Computed values

At the HSE06 hybrid DFT level, the (110) surface of Ti<sub>5</sub>Te<sub>4</sub> [I4/m, no. 87] (film thickness 7.1 Å) shows an electron work function of 3.92 eV.
According to r2SCAN+SOC, the (001) surface of Ti<sub>3</sub>MoC<sub>3</sub> [Cmcm, no. 63] (film thickness 10.7 Å) has an electron work function of 4.18 eV.
According to r2SCAN+rVV10, the (100) surface of Ti<sub>2</sub>Co [I4/mcm, no. 140] (film thickness 8.7 Å) has an electron work function of 2.85 eV.
According to r2SCAN meta-GGA, a thin (11-20)-oriented layer of AgCu<sub>2</sub> (~8 Å slab cut parallel to {211} of the cubic parent structure, with Rh occupying the outermost Ag sites) has an electron work function of 4.66 eV.
At the DFT-LDA level, the (10-10) surface of Hf<sub>3</sub>Au<sub>2</sub>CuAl<sub>3</sub> [P-62m, no. 189] (film thickness 11.6 Å) shows an electron work function of 3.83 eV.
At the DFT-LDA level, the (0001) surface of V4Mo3 [R-3m] (12.4 Å film) shows an electron work function of 3.62 eV.
At the MS1 level, a (10-11) film of Pt2B (about 10 Å thick, with Au for the outermost Pt) shows an electron work function of 5.19 eV.
According to r2SCAN meta-GGA, the (010) surface of BaMgAl<sub>2</sub>Si [Imm2, no. 44] (film thickness 9.2 Å) has an electron work function of 3.34 eV.
According to r2SCAN meta-GGA, the (110) surface of Zr2Pt2GaBi [I-42d] (6.7 Å film) has an electron work function of 4.01 eV.
At the r2SCAN meta-GGA level, a thin (001)-oriented layer of ZrIr<sub>4</sub>Sn<sub>6</sub> (approximately 10 Å thick, indexed in the ordered unit cell, with Si on the outermost Sn sites) shows an electron work function of 5.01 eV.
At the r2SCAN+SOC level, the (100) surface of BaAg<sub>2</sub>GaGe [P4/nmm, no. 129] (film thickness 4.5 Å) shows an electron work function of 3.00 eV.
According to WC, the (001) surface of Hf<sub>3</sub>ZnGa<sub>3</sub> [C2/m, no. 12] (film thickness 12.3 Å) has an electron work function of 4.00 eV.